Simulation summary

monoclinic Ga₅InP₃As₃ (Pm, no. 6), +1% uniaxial strain along [001] by PBEsol => energy relative to the unstrained structure 0.775 meV atom⁻¹, axial stress under uniaxial loading (tensile positive) 1.156 GPa